First-principles data

Task: estimate the r²SCAN result for the 96 O atoms in InGaZnO4 (amorphous, quench rate = 270 K/ps) (defect-free, melt-quenched sample 7) (remark: not checked against measurements; a learned potential made the glass).
Answer: mean initial-state O 1s binding-energy shift (of the 3 bonded to 1 In and 2 Ga, relative to the mean of all) 0.16 eV, mean initial-state O 1s binding-energy shift (of the 6 bonded to 1 In, 2 Ga and 1 Zn, relative to the mean of all) 0.37 eV, mean initial-state O 1s binding-energy shift (of the 13 bonded to 1 In, 1 Ga and 1 Zn, relative to the mean of all) -0.21 eV, mean initial-state O 1s binding-energy shift (of the 8 bonded to 1 In, 1 Ga and 2 Zn, relative to the mean of all) 0.04 eV and mean initial-state O 1s binding-energy shift (of the 5 bonded to 1 In and 3 Zn, relative to the mean of all) -0.06 eV

Q: What does rev-vdW-DF2 give for the reaction MoCp(CO)2(NO)(g) + 3 NH3(g) → Mo(s) + 4 HCN(g) + 3 CO(g) + 5 H2(g) (remark: this method missed its lab check, putting depositions too far uphill)?
A: The electronic reaction energy is 9.32 eV, the reaction free energy with each gas at 1 bar (200 °C) is 2.56 eV, the reaction free energy with each gas at 1 bar (300 °C) is 1.43 eV and the reaction free energy with each gas at 1 bar (400 °C) is 0.30 eV.

Q: What does RPBE//r2SCAN+rVV10 give for the reconstructed fluorinated monoclinic HfO2(-111) surface bearing F, after replacement of 0.8 O atoms per nm² with 2 F each (1.31 nm² supercell) (remark: a rebuilt layer, which a real surface needn't reach)?
A: The shift of the vacuum level from the unmodified surface (against the potential deep in the slab) is 0.43 eV.

Q: What does HSE06 give for Co adatom on free-standing monolayer 2H-WSe2?
A: The most stable charge with Fermi level in mid gap is 1 e, the highest stable charge is 1 e and the lowest stable charge is 0.00 e.